First-principles data

We ran r2SCAN on HSE06 geometries on the (Zn_Al + Mg_Al) complex in aluminum nitride (net charge 0, S = 1 spin state, roughly Cs-symmetric) and found that its net spin magnetization summed over all Al sites is 0.01 electrons, its net spin magnetization summed over all Mg sites is 0.01 electrons, its net spin magnetization summed over all N sites is 1.88 electrons and its net spin magnetization summed over all Zn sites is 0.11 electrons. When an N atom (in C10H31N5Ta; bonded to 2 C and Ta; one of 4 alike) of reacted Ta(NMe2)5 (turned into C10H31N5Ta (with H from the slab, on O)) on amorphous SiO₂ with 4.1 OH groups/nm² (surface coverage 0.69 nm⁻²) is calculated with HSE06 ΔSCF on r2SCAN+rVV10 geometries (remark: not checked against measurements; one small patch, and a learned potential made the glass; the surface is metastable, as it has a lower form; other products may be lower), the shift of the N 1s binding energy relative to N bonded to 2 C and Ta in gaseous Ta(NMe2)5, mean over 5 alike atoms is -0.16 eV. When the recoil ejection of HfCl from the surface of aminated monoclinic HfO2(001), with 3.8 bridging NH2 and 3.8 bridging OH per nm², then modified (NH2 replaced by Cl: 0.9 per nm²) (one run with HfCl recoiling as a unit at an initial 17.14 eV along the outward normal, bound to the surface by 5 Hf–O bonds, its Hf starting 2.54 Å below the uppermost atom, 1.06 nm² supercell at 0 K) is calculated with r2SCAN molecular dynamics (remark: may be off, as the trajectory didn't conserve energy well), the net potential-energy increase ΔE_p after 281.8 fs is 12.08 eV, the net potential-energy increase ΔE_p after 314.8 fs is 12.45 eV and the net potential-energy increase ΔE_p after 347.8 fs is 12.75 eV. When an O atom (bonded to 3 Ga at 1.82 to 2.02 Å) in amorphous indium gallium oxide with an atomic In:Ga ratio of 1:5 (pristine, quenched model 7) is calculated with r²SCAN (remark: such values missed their lab check; a learned potential made the glass), the nuclear quadrupole coupling constant C_Q of ¹⁷O is 4.79 MHz and the quadrupolar asymmetry parameter η_Q is 0.74.